1. wurtzite SiGe: GW (G0W0@LDA) theoretical band gap Eg 0.81 eV; vs measured: Si0.5Ge0.5 (alloy, amorphous): optical gap = 1.43 eV (film, hydrogenated a-Si,Ge:H, about 50 at.% Ge, magnetron sputtered, Tauc plot)
2. Mo₂SeS₃, freestanding sheet, uniaxially strained by +2.4% along a shortest lattice vector, transverse dimensions unchanged: HSE06@PBE theoretical band gap Eg 2.15 eV